When Zn-site Fe (Fe_Zn) in zincite (OZn) (charge +1, spin 5/2, about C3v symmetry, nucleus: Zn with 4 O at 1.95 to 2.04 Å, 3.24 Å from the atom with the most spin, mean of 3 alike) is calculated with r2SCAN on HSE06 geometries, the ⁶⁷Zn quadrupolar coupling constant C_Q is 14.0 MHz and the N↑ − N↓ in the atom's Voronoi cell is 0.006 electrons.